DFT results

8-formula-unit CaTiO3 perovskite supercell with 4 Ba substituted for Ca and 4 Hf for Ti, one special quasirandom structure, stress-free, space group P1 by r2SCAN+rVV10 (remark: not checked against measurements) -> mean distance between hafnium and its coordinating neighbours 2.069 Å, minimum first-shell bond length R_min of Hf 2.003 Å, effective number of nearest neighbors around Hf 5.9, largest deviation of Hf from its ideal lattice site 0.13 Å, largest deviation of O from its ideal lattice site 0.54 Å